Simulation summary

Formula  Symmetry  System  Functional  Spin-up minus spin-down electron count in the atom's Voronoi cell [electrons]
monoclinic HfO2  P21/c  Ta on Hf's site next to interstitial N, charge -3, spin 1/2, about C1 symmetry, nucleus: Hf with 7 O at 2.04 to 2.24 Å, 3.48 Å from the atom with the most spin  PBEsol on HSE06 geometries  0.013